First-principles data

According to DFT (r2SCAN), the Fe$_{\mathrm{Ga}}$–Si$_{\mathrm{Ga}}$ center in alpha-GaN (charge 0, C1 symmetry, local vibrational mode: the 5th highest of 8, mostly of atoms other than the defect's Si, in a phonon gap) (remark: its lab check passed, but had no case like this) has a Δω$_{harm}$ (²⁸Si→³⁰Si at defect Si) of -0.7 1/cm and a Δω$_{harm}$ (¹⁴N → ¹⁵N at an N site 1.74 Å from the defect Si) of -9.1 1/cm. According to DFT (r2SCAN), Be on Si's site next to Sc on Si's site in 4H-SiC (P63mc) (4H polytype, charge -1, C1 symmetry, local vibrational mode: the only one, mostly of atoms other than the defect's Be, in a phonon gap) (remark: its lab check passed, but had no case like this; the structure may be metastable in r2SCAN; the structure changed as it relaxed) has a ¹²C→¹³C isotope shift of the harmonic frequency for one C atom 1.82 Å from the defect's Be of -11.8 1/cm.